DFT results

- AlAsBSb (space group R3m, #160): PBEsol cell volume per atom 20.6 A^3/atom
- CoAl (space group R-3m): PET-OMat-S (machine-learned potential) ΔE relative to the CsCl-type structure 346.9 meV/atom
- Fe2Pt3Ni3 intermetallic (space group Pmmm, #47): PBE (remark: doubtful: it includes the strain energy of another functional's geometry) E_form -0.15 eV/atom
- CdNa2O4Si (space group C2221, #20): r2SCAN E_form -2.24 eV/atom